First-principles data

D022 vanadium trialuminide, uniaxial strain ε = +3% along [110]; DFT-PBEsol; average electron speed at the Fermi level 2.065 10⁵ m/s; ΔE vs. the undeformed cell 11.11 meV per atom; uniaxial stress σ (positive in tension) 7.890 GPa